RbKNa2Bi2Si2O7(CO3)2 (P-1) by r²SCAN+rVV10 => ΔHf -2.08 eV atom⁻¹
Sc2Se2S (Fddd) by r²SCAN+rVV10 => shear modulus μ 39 GPa, Young's modulus 95 GPa